- Ta6Ru5Pt (space group Immm), 99Ru Mössbauer spectrum: r²SCAN mean isomer shift against Ru metal 0.02 mm/s
- Ti3Ru5P4 (space group Pm), 99Ru Mössbauer spectrum: r²SCAN mean isomer shift against Ru metal -0.38 mm/s
- Nb4Ru7Ge6 (space group Im-3m), 99Ru Mössbauer spectrum: r²SCAN mean isomer shift against Ru metal -0.30 mm/s
- Y2Ru3RhSi4 (space group P-4m2), 99Ru Mössbauer spectrum: r²SCAN mean isomer shift against Ru metal -0.29 mm/s
- Ru4Rh7Pt (space group P-1), 99Ru Mössbauer spectrum: r²SCAN mean isomer shift against Ru metal -0.06 mm/s
- FeRu2Ir (space group Pnma), 99Ru Mössbauer spectrum: r²SCAN mean isomer shift against Ru metal -0.06 mm/s
- Hf4Ru3Cu (space group Pmmm), 99Ru Mössbauer spectrum: r²SCAN mean isomer shift against Ru metal 0.00 mm/s
- HfTa5Ru6 (space group Cmmm), 99Ru Mössbauer spectrum: r²SCAN mean isomer shift against Ru metal -0.01 mm/s
- Sr16Ru15O48 (space group P-1), 99Ru Mössbauer spectrum: r²SCAN mean isomer shift against Ru metal -0.26 mm/s
- Ru5Pt7 (space group Cm), 99Ru Mössbauer spectrum: r²SCAN mean isomer shift against Ru metal -0.19 mm/s
- Ru3RhAl4 (space group I4/mmm), 99Ru Mössbauer spectrum: r²SCAN mean isomer shift against Ru metal -0.41 mm/s
- NiRuAs (space group P2_1/m), 99Ru Mössbauer spectrum: r²SCAN mean isomer shift against Ru metal -0.83 mm/s
- Ta5Ru6Ga (space group Immm), 99Ru Mössbauer spectrum: r²SCAN mean isomer shift against Ru metal -0.13 mm/s
- Mn3Ru4Al (space group Pmmm), 99Ru Mössbauer spectrum: r²SCAN mean isomer shift against Ru metal -0.18 mm/s
- Hf4Ru12C3 (space group P4/mmm), 99Ru Mössbauer spectrum: r²SCAN mean isomer shift against Ru metal -0.19 mm/s
- Ru2O3F3 (space group R-3), 99Ru Mössbauer spectrum: r²SCAN mean isomer shift against Ru metal -0.18 mm/s